Calculated properties

TiN(100) (clean surface), reaction [C6H6N]* + Zr(NMe2)4 → NMe2* + [C6H6N]Zr(NMe2)3* (Zr(NMe2)4 = tetrakis(dimethylamido)zirconium) at a full inhibitor layer of aniline (bound by aniline → C6H6N* + ½ H2; 4.5 per nm²), less one molecule per cell,, 1.78 nm² supercell, gas pressure 10 Pa
functional: transition-state theory on rev-vdW-DF2//r²SCAN+rVV10
remark: not checked against measurements; a product has no bond to the surface, and might desorb; an unconfirmed saddle; other bonds change too; the product can fall back, so it assumes a further step that takes 1 s; with estimated vibrations
log10 of the net rate per site in s⁻¹ at 150 °C, ignoring competing reactions: -22.8
log10 of the net rate per site in s⁻¹ at 250 °C, ignoring competing reactions: -22.4
log10 of the net rate per site in s⁻¹ at 350 °C, ignoring competing reactions: -22.1